First-principles data

Task: estimate the r2SCAN meta-GGA result for orthorhombic WVO4 (No. 26).
Answer: calculated electronic band gap 0.00 eV

Task: estimate the rev-vdW-DF2 result for tetragonal ZrBi2Au2O4Se2 (No. 139).
Answer: calculated electronic band gap 0.35 eV

Q: What does LAK give for cubic AlCu4 (No. 198) ((001)-plane biaxial strain: +3%, cell clamped out of plane)?
A: The calculated electronic band gap is 0.00 eV.

Task: estimate the PBEsol+D3 result for triclinic C6H12N2O4 (No. 2) (4 GPa).
Answer: calculated electronic band gap 2.97 eV

Q: What does HSE06 hybrid DFT give for Ru4PtNi (Pm) (Amm2 order)?
A: The calculated electronic band gap is 0.00 eV.

Task: estimate the HSE06 hybrid DFT result for trigonal Au2Ca2AsSb (No. 156).
Answer: calculated electronic band gap 0.00 eV

Q: What does HISS give for tetragonal AlAg2Ti (No. 123) (at the lattice parameters of TiCu2Al)?
A: The calculated electronic band gap is 0.00 eV.

Q: What does HSE06 hybrid DFT give for cubic Ga3Ti (No. 221) (at the lattice parameters of TiAl3)?
A: The calculated electronic band gap is 0.00 eV.
Experiment gives unstrained Ga3Ti (tetragonal, I4/mmm) a band gap of 0 eV (a metal, no gap).

Task: estimate the DD-RSH-CAM result for Ga2Al4P5As (P3m1) (-4.5% biaxial strain in the (0001) plane, other dimensions held).
Answer: calculated electronic band gap 1.54 eV

Task: estimate the HSE06 hybrid DFT result for MnInSi (Pnma).
Answer: calculated electronic band gap 1.22 eV

Task: estimate the B1WC result for CaAg2GeS3Se (P21) (on the lattice of SrAg2GeS3Se).
Answer: calculated electronic band gap 1.43 eV

Q: What does DFT (PBEsol) give for rhombohedral TlIr2Sc4 (No. 166)?
A: The calculated electronic band gap is 0.00 eV.

Q: What does r2SCAN meta-GGA give for Ti4BC (Imma) (at 4 GPa)?
A: The calculated electronic band gap is 0.00 eV.

Q: What does HSE06 hybrid DFT give for tetragonal ZrSrN2 (No. 122) (4.5 GPa)?
A: The calculated electronic band gap is 3.30 eV.

Q: What does DFT-LDA give for orthorhombic Cd6SSe2Te3 (No. 25)?
A: The calculated electronic band gap is 0.26 eV.

Task: estimate the HSE06 hybrid DFT result for trigonal MnSrF6 (No. 149) (at the lattice parameters of CaMnF6).
Answer: calculated electronic band gap 5.54 eV